- gas-phase reaction Si(NEt2)(OMe)3 → SiH(OMe)3 + EtN=CHMe: CCSD(T)//PBE0-D3(BJ) (remark: not checked against measurements) activation enthalpy at 298 K (one step) 306.6 kJ/mol
- the gas-phase reaction PCl3 + HF → PFCl2 + HCl: r2SCAN-D4//PBE0-D3(BJ) (remark: not checked against measurements; the barrier from the reactants' complex may be much higher) activation enthalpy at 298 K (one step, from separated reactants) 120.3 kJ/mol
- gas-phase reaction Hf(nPr)(OMe)3 → HfH(OMe)3 + propene: ωB97M(2)//PBE0-D3(BJ) (remark: not checked against measurements) activation enthalpy at 298 K (one step) 140.5 kJ/mol
- the gas-phase reaction Zr(NEt2)(OMe)3 → ZrH(OMe)3 + EtN=CHMe: r2SCAN-D4//PBE0-D3(BJ) (remark: not checked against measurements; the saddle lies below the separated products) activation enthalpy at 298 K (one step) 146.3 kJ/mol
- gas-phase reaction AlF3 + H2O → AlF2(OH) + HF: PBE0-D3(BJ) (remark: not checked against measurements; the saddle lies below the separated products; the barrier from the reactants' complex may be much higher) activation enthalpy at 298 K (one step, from separated reactants) 9.1 kJ/mol, activation entropy at 298 K and 1 bar (one step, from separated reactants) -124 J/(mol K)
- gas-phase reaction HfCp2(NMe2)2 → HfCp2H(NMe2) + MeN=CH2: ωB97M-V//PBE0-D3(BJ) (remark: not checked against measurements) activation enthalpy at 298 K (one step) 215.5 kJ/mol, Gibbs energy of activation at 298 K and 1 bar (one step) 218 kJ/mol, Gibbs energy of activation at 500 K and 1 bar (one step) 219 kJ/mol, Gibbs energy of activation at 700 K and 1 bar (one step) 222 kJ/mol
- gas-phase reaction Ga(NMe2)3 → GaH(NMe2)2 + MeN=CH2: ωB97M-V//PBE0-D3(BJ) (remark: not checked against measurements) activation enthalpy at 298 K (one step) 189.6 kJ/mol, Gibbs energy of activation at 298 K and 1 bar (one step) 188 kJ/mol, Gibbs energy of activation at 500 K and 1 bar (one step) 188 kJ/mol, Gibbs energy of activation at 700 K and 1 bar (one step) 187 kJ/mol
- the gas-phase reaction GaCl2(StBu) → GaCl2(SH) + Me2C=CH2: ωB97M(2)//PBE0-D3(BJ) (remark: not checked against measurements) activation enthalpy at 298 K (one step) 208.3 kJ/mol
- gas-phase reaction Zr(OEt)4 + H2S → Zr(OEt)3(SH) + EtOH: CCSD(T)//PBE0-D3(BJ) (remark: not checked against measurements; the saddle lies below the separated products; the barrier from the reactants' complex may be much higher) activation enthalpy at 298 K (one step, from separated reactants) 10.3 kJ/mol
- protolytic elimination of CH4 from Zn(CH3)2 + CH3OH to form Zn(CH3O)(CH3) in the gas phase: CCSD(T)//ωB97X-D3(BJ) (remark: the same calculation in ωB97M-V missed its lab check on activation energies; its basis overbinds saddles with such heavy atoms, so the barrier is probably too low) activation enthalpy at 298 K (from separated reactants, singlet path) 61.6 kJ/mol
- the gas-phase abstraction BBr3 + CH3 → BBr2 + CH3Br: PW6B95-D3(BJ)//ωB97X-D3(BJ) (remark: the same calculation in ωB97M-V missed its lab check on activation energies; the saddle lies below the separated products) activation enthalpy at 298 K (from separated reactants, doublet path) 98.0 kJ/mol
- gas-phase CH3OH activation by MoCl4 through oxidative addition to yield MoH(CH3O)Cl4: r2SCAN-D4//ωB97X-D3(BJ) (remark: the same calculation in ωB97M-V missed its lab check on activation energies) activation enthalpy at 298 K (from separated reactants, singlet path) 154.6 kJ/mol
- the gas-phase ligand exchange AlCl3 + SiH2I2 → AlCl2I + SiH2ClI: CCSD(T)//ωB97X-D3(BJ) (remark: not checked against measurements; its basis overbinds saddles with such heavy atoms, so the barrier is probably too low) activation enthalpy at 298 K (from separated reactants, singlet path) 40.3 kJ/mol
- gas-phase reaction La(OMe)3 + NH3 → La(NH2)(OMe)2 + MeOH: r2SCAN-D4//ωB97M-V (remark: not checked against measurements; the saddle lies below the separated products; the reactants first form a complex; the barrier from the reactants' complex may be much higher) activation enthalpy at 298 K (one step, from separated reactants) -8.6 kJ/mol
- gas-phase abstraction Mo(N(CH3)2)4 + H → Mo(CH3NCH2)(N(CH3)2)3 + H2: r2SCAN-D4//ωB97X-D3(BJ) (remark: the same calculation in ωB97M-V missed its lab check on activation energies; part of the path wasn't followed, so the barrier may be higher) activation enthalpy at 298 K (from separated reactants, doublet path) -97.4 kJ/mol
- gas-phase reaction WF6 + cyclo[OSiH2OSiH2] → W(OSiH2OSiH2F)F5, second reactant: a molecular model of a siloxane ring of two Si; surface modeled: silica: ωB97M-V//ωB97X-D3(BJ) (remark: not checked against measurements) activation enthalpy at 298 K (from separated reactants, singlet path) -6.1 kJ/mol
- gas-phase reaction InMe2(OiPr) + HF → InMeF(OiPr) + CH4: PBE0-D3(BJ) (remark: not checked against measurements; the barrier from the reactants' complex may be much higher) activation enthalpy at 298 K (one step, from separated reactants) 16.3 kJ/mol, activation entropy at 298 K and 1 bar (one step, from separated reactants) -149 J/(mol K)
- gas-phase reaction In(nPr)3 → InH(nPr)2 + propene: r2SCAN-D4//PBE0-D3(BJ) (remark: not checked against measurements) activation enthalpy at 298 K (one step) 122.8 kJ/mol
- the gas-phase abstraction ZrF4 + CH3 → ZrF3 + CH3F: PW6B95-D3(BJ)//ωB97X-D3(BJ) (remark: the same calculation in ωB97M-V missed its lab check on activation energies) activation enthalpy at 298 K (from separated reactants, doublet path) 179.2 kJ/mol
- protolytic elimination of HCl from MoO2Cl2 + CH3OH to form MoO2(CH3O)Cl in the gas phase: CCSD(T)//ωB97X-D3(BJ) (remark: the same calculation in ωB97M-V missed its lab check on activation energies; its basis overbinds saddles with such heavy atoms, so the barrier is probably too low) activation enthalpy at 298 K (from separated reactants, singlet path) 25.3 kJ/mol
- gas-phase ligand-exchange reaction Zn(CH3)2 + SiH3N(CH3)2 → Zn(N(CH3)2)(CH3) + SiH3CH3: PW6B95-D3(BJ)//ωB97X-D3(BJ) (remark: not checked against measurements) activation enthalpy at 298 K (from separated reactants, singlet path) 75.9 kJ/mol
- the gas-phase reaction AgCp + H2O → Ag(OH) + CpH: r2SCAN-D4//PBE0-D3(BJ) (remark: not checked against measurements; the saddle lies below the separated products; the barrier from the reactants' complex may be much higher) activation enthalpy at 298 K (one step, from separated reactants) 4.3 kJ/mol
- gas-phase reaction Mo(OiPr)6 + H2O → Mo(OH)(OiPr)5 + iPrOH: ωB97M(2)//PBE0-D3(BJ) (remark: not checked against measurements; the barrier from the reactants' complex may be much higher) activation enthalpy at 298 K (one step, from separated reactants) 65.2 kJ/mol
- silyl-transfer reaction InCl3 + Si2H6 → In(SiH3)Cl2 + SiH3Cl in the gas phase: r2SCAN-D4//ωB97X-D3(BJ) (remark: not checked against measurements) activation enthalpy at 298 K (from separated reactants, singlet path) 93.0 kJ/mol
- gas-phase reaction SiH3I → SiHI + H2: rev-vdW-DF2//PBE0-D3(BJ) (remark: the same calculation in ωB97M-V missed its lab check on main-group barriers) activation enthalpy at 298 K (one step) 216.4 kJ/mol
- the gas-phase reaction Zr(nBu)Cl3 → ZrHCl3 + C4H8, C4H8: 1-butene: ωB97M-V//PBE0-D3(BJ) (remark: not checked against measurements; the saddle lies below the separated products) activation enthalpy at 298 K (one step) 105.5 kJ/mol, Gibbs energy of activation at 298 K and 1 bar (one step) 110 kJ/mol, Gibbs energy of activation at 500 K and 1 bar (one step) 112 kJ/mol, Gibbs energy of activation at 700 K and 1 bar (one step) 114 kJ/mol
- gas-phase reaction Al(C2H5)3 → AlH(C2H5)2 + C2H4: ωB97M(2)//PBE0-D3(BJ) (remark: the same calculation in ωB97M-V missed its lab check on main-group barriers) activation enthalpy at 298 K (one step) 128.4 kJ/mol
- gas-phase protolysis Si(CH3)3(N(CH3)2) + CH3OH → Si(CH3)3(OCH3) + HN(CH3)2: PW6B95-D3(BJ)//ωB97X-D3(BJ) (remark: the same calculation in ωB97M-V missed its lab check on activation energies) activation enthalpy at 298 K (from separated reactants, singlet path) 73.8 kJ/mol
- gas-phase abstraction reaction of H atoms with ZrCl4 to give ZrCl3 and HCl: PW6B95-D3(BJ)//ωB97X-D3(BJ) (remark: the same calculation in ωB97M-V missed its lab check on activation energies; the saddle lies below the separated products) activation enthalpy at 298 K (from separated reactants, doublet path) 43.4 kJ/mol
- gas-phase reaction Al(MeCp)(CH3)2 → AlH(CH3)2 + cyclo[C(CH2)CHCHCHCH]: ωB97M-V//PBE0-D3(BJ) in PySCF (remark: this method missed its lab check on main-group barriers; the saddle lies below the separated products; a bond opens before this saddle, over an unknown barrier) activation enthalpy at 298 K (one step) 191.2 kJ/mol
- gas-phase reaction Sc(iPr-amd)3 + H2O → Sc(OH)(iPr-amd)2 + HiPr-amd, iPr-amd: N,N'-diisopropylacetamidinato: ωB97M(2)//ωB97M-V (remark: not checked against measurements; the saddle lies below the separated products; the reactants first form a complex; the barrier from the reactants' complex may be much higher) activation enthalpy at 298 K (one step, from separated reactants) -13.0 kJ/mol
- gas-phase reaction SbH2Me → SbH + CH4: ωB97M-V//PBE0-D3(BJ) (remark: not checked against measurements; the products need a change of spin) activation enthalpy at 298 K (one step) 185.7 kJ/mol, Gibbs energy of activation at 298 K and 1 bar (one step) 184 kJ/mol, Gibbs energy of activation at 500 K and 1 bar (one step) 183 kJ/mol, Gibbs energy of activation at 700 K and 1 bar (one step) 183 kJ/mol